At the r2SCAN ΔSCF on r2SCAN+rVV10 geometries level, a surface Mo atom (bonded to 10 Mo, and to 2 C and Co of the adsorbate; 0.2 Å above the adsorbate-free surface's top heavy atom; one of 3 alike) beside intact adsorbed CoCp2 on adsorbate-free Mo(110) (coverage 0.89 per nm²) (remark: its lab check passed, but had no case like this; partly dissociated, with a bond stretched by over 18%) shows a core-level Mo 3d5/2 binding energy (from the Fermi level, calibrated to one measured line) of 227.79 eV, a core-level Mo 3d5/2 binding-energy shift (relative to the substrate's own line) of -0.10 eV, an initial-state part of the Mo 3d5/2 shift (relative to the substrate's own line) of 0.02 eV and a final-state (screening) part of the Mo 3d5/2 shift (relative to the substrate's own line) of -0.12 eV.